First-principles data

We ran r²SCAN+D3(BJ) on TaSe3 (P21/m) and found that its avg. distance from Se to its 3 NNs is 2.653 angstrom.
We ran DFT (PBEsol) on a neutral Pd vacancy (VPd) in RhPd2Cu5 (I4/mmm) (32-atom cell) and found that its N(E) within ~0.4 eV of E_F is 0.928 states/eV per atom.